Computed values

compound & space group & case & functional & remark & CBM effective mass [m_0] & measured \\
\hline
NaLiV2S4 & P-3m1 & on the lattice of NaLiTa2S4 & DFT-r2SCAN & doubtful: the gap is so narrow that the bands may be inverted & 0.86 & - \\
C$_{10}$H$_{10}$F$_6$ClN$_2$P & C2/m & - & rVV10 & doubtful & 3.72 & - \\
strontium aluminum niobate & Fm$\bar{3}$m & [111] axis strained by +3.6%, remaining dimensions unchanged & DFT-PBEsol & - & 0.88 & - \\
H6VO3F3 & R3m & at 6 GPa & DFT-PBEsol & doubtful: the gap is so narrow that the bands may be inverted & 6.37 & - \\
indium phosphide & - & - & DFT-HSE06 & - & 0.08 & electron mass = 0.08 m_e (300 K) \\
CdTe & P42/mnm & +1.12% shear strain between [001] and [110] & BLYP & - & 0.07 & unstrained CdTe (zincblende, F-43m): electron mass = 0.11 m_e (300 K) \\
Ba2PbZr3O9 & C2 & +1.2% biaxial strain in the (100) plane & DFT (LDA) & - & 0.62 & - \\
C$_6$H$_5$IN$_2$ & P$\bar{1}$ & - & r²SCAN+D3(BJ) & doubtful & 3.81 & - \\
AgNa$_2$VSe$_4$ & I$\bar{4}$2m & - & DFT-r2SCAN & - & 1.43 & - \\
C$_4$H$_{16}$Cl$_6$N$_2$Pt & Immm & [100] axis strained by -2.4%, remaining dimensions unchanged & WC & doubtful & 2.38 & - \\
Li$_2$MnSiSe$_4$ & I$\bar{4}$2m & - & MS2 & - & 1.75 & - \\
NbOBrI$_2$ & C2/m & under biaxial strain of -0.5% in the (010) plane & r²SCAN+D3(BJ) & - & 2.20 & - \\
CdMgTiSe$_4$ & I$\bar{4}$ & - & SG4 & - & 0.61 & - \\
montroydite (HgO) & Pnma & -0.8% uniaxial strain along [010] & rev-vdW-DF2 & - & 1.15 & - \\
CH7Ga3O & P-1 & -2.4% biaxial strain in the (010) plane & HSE06+D3(BJ) & doubtful & 1.01 & - \\
CoPtF6 & P-31c & - & DFT-HSE06 & doubtful & 1.79 & - \\